Simulation summary

Co$_{3}$NiSi$_{8}$ (space group No. 221) was studied in r2SCAN with the RPA's correction, where its mean energy of a set of vacancies with the RPA's correction equals 1.74 eV. YPd (space group Pm-3m) was studied in r2SCAN with the RPA's correction, where its mean energy of a set of vacancies with the RPA's correction equals 1.26 eV. CaPd$_{5}$ (space group No. 191) was studied in r2SCAN with the RPA's correction, where its mean energy of a set of vacancies with the RPA's correction equals 1.55 eV. RbAu5 (space group P6/mmm) was studied in r2SCAN with the RPA's correction, where its mean energy of a set of vacancies with the RPA's correction equals 0.83 eV. Au$_{2}$HfIn (space group No. 225) was studied in r2SCAN with the RPA's correction, where its mean energy of a set of vacancies with the RPA's correction equals 0.66 eV. CrB-type CaSi was studied in r2SCAN with the RPA's correction, where its mean energy of a set of vacancies with the RPA's correction equals 1.38 eV. Within r2SCAN with the RPA's correction, TiNbAl$_{2}$ (space group No. 139) is found to have a mean energy of a set of vacancies with the RPA's correction of 1.98 eV. WPt$_{2}$ (space group No. 71) was studied in r2SCAN with the RPA's correction, where its mean energy of a set of vacancies with the RPA's correction equals 2.33 eV. Within r2SCAN with the RPA's correction, V$_{2}$TcFe (space group No. 225) is found to have a mean energy of a set of vacancies with the RPA's correction of 2.54 eV. V$_{6}$TcRu (space group No. 139) was studied in r2SCAN with the RPA's correction, where its mean energy of a set of vacancies with the RPA's correction equals 3.27 eV. V3Mn4Al (space group Im-3m) was studied in r2SCAN with the RPA's correction, where its mean energy of a set of vacancies with the RPA's correction equals 2.65 eV.